{"formula": "near-interface Ge dangling bond with three Ge back-bonds at GeO2/Ge(001)", "case": "1.5 Å into the Ge from interface 2, total charge +1, reaction: Ge-H + H on an anion → bare Ge + H2", "xc": "HSE06", "remark": "one path at one site in one model; the end is hardly a minimum; not checked against measurements", "FS energy vs. bare neutral DB, H2(g) and a hole at the Ge VB edge [eV]": 0.56}
{"formula": "threefold-coordinated Ge atom bonded to two Ge and one O, close to the HfO2/Ge(001) interface", "case": "0.4 Å into the Ge from interface 2, the lower (001) face of Ge against HfO2, total charge +1, reaction: Ge-H + H on an anion → bare Ge + H2", "xc": "r2SCAN", "remark": "one path at one site in one model; the end is hardly a minimum; the end differs between HSE06 and r2SCAN; not checked against measurements", "FS energy vs. bare neutral DB, H2(g) and a hole at the Ge VB edge [eV]": 1.21}